Simulation summary

We ran r2SCAN+rVV10 on CsEuBr2Cl (Pnma) and found that its average volume per atom is 37.4 Å³ per atom.

When tetragonal SrMnSbF (P4/nmm) is calculated with r²SCAN, the average volume per atom is 22.1 Å³ per atom.

We ran r2SCAN+U on MnSnO4 (P21212) and found that its average volume per atom is 10.5 Å³ per atom.

When trigonal Cs2TiI6 (cesium titanium(IV) iodide) (P-3m1) is calculated with rev-vdW-DF2, the average volume per atom is 40.7 Å³ per atom.

When Ce2Ti2Sn2N (I4/mmm) is calculated with PBE, the average volume per atom is 21.6 Å³ per atom.

We ran r2SCAN+rVV10 on K2RuBr6 (I4/mmm) and found that its average volume per atom is 29.5 Å³ per atom.

When Li3Rh4B4 (P-1) is calculated with r²SCAN, the average volume per atom is 12.8 Å³ per atom.

When tetragonal TiVBe3 (P4/mmm) is calculated with r²SCAN, the average volume per atom is 10.9 Å³ per atom.